Calculated properties

We ran r²SCAN on AlBePd₃₉Sc₇Sn₈ [Imm2] and found that its bulk modulus B is 145 GPa.

When Ca₃DyS₄ [Pmmm] is calculated with r²SCAN, the theoretical density is 3.83 g cm⁻³, the energy relative to competing phases is 19 meV/atom and the N(EF) is 0.24 per eV per atom.

When AgBCd₂S₄(102) surface [I-42m] is calculated with r²SCAN, the ionisation energy is 5.79 eV.

We ran r2SCAN+rVV10 on O₁₂Rb₄Si₅ [P-4] and found that its bulk modulus B is 11 GPa.

When Al₆Mo₃Si₄ [P6₃/mmc] is calculated with r²SCAN, the theoretical density is 4.64 g cm⁻³, the energy relative to competing phases is 158 meV/atom, the cohesive energy Ec is 4.58 eV per atom and the N(EF) is 0.27 per eV per atom.

We ran r²SCAN on Li₂Ni₃₁O₃₂ [R-3m] and found that its magnetic moment is 0.03 μB/atom.

When Cu₅O₆Ta [C2/m] is calculated with r2SCAN+U+rVV10, the bulk modulus B is 137 GPa.

When BeO₅Sr₂Ti [Imma] is calculated with r²SCAN, the bulk modulus B is 150 GPa.

We ran r²SCAN on Sr2C3 [I-43d] and found that its theoretical density is 3.86 g cm⁻³, its energy relative to competing phases is 77 meV/atom, its cohesive energy Ec is 5.38 eV per atom and its N(EF) is 0.28 per eV per atom.

We ran r2SCAN+U on O₂V [I4/m] and found that its shear modulus G is 51 GPa and its E is 137 GPa.

When the (110) surface of Co4Ga3Sn [Im-3m] is calculated with r²SCAN (remark: on the CoGa side of (110), with the saddle 0.32 eV below the gas), the energy barrier for dissociating gaseous H₂ on the surface (r²SCAN) is 0 eV.

When Mg4Ti6O4N5 [Cmmm] is calculated with r²SCAN, the magnetic moment is 0.00 μB/atom.

When BaZrTiTaN4 [R3m] is calculated with r²SCAN, the magnetic moment is 0.00 μB/atom.

We ran r²SCAN on FeIrO₄ [Cmmm] and found that its volume per atom is 10.5 Å^3/atom.

We ran r²SCAN on CaCuH₅Mg [Ama2] and found that its theoretical density is 2.71 g cm⁻³, its energy relative to competing phases is 34 meV/atom and its cohesive energy Ec is 2.74 eV per atom.

We ran r2SCAN for the defects, against the other code's G0W0 band edges on CdMgO₄Pt [P1] and found that its p-type doping limit above the G0W0 VBM is 1.25 eV and its n-type dopability limit EC − EF (EC from one-shot GW) is 0.99 eV.